Calculated properties

When YLu₃Ni₄Sb₄ (space group P4̄3m) is calculated with GGA-PBEsol, the theoretical smallest valence-to-conduction band gap at the same k-point is 0.236 eV.

When 4H-carborundum is calculated with r2SCAN meta-GGA, the theoretical smallest valence-to-conduction band gap at the same k-point is 3.808 eV. When SiC (3C, F-43m) is measured, the smallest direct gap is 5.8 eV (X5v-X1c critical point transition, assigned with band calculation, reflectivity).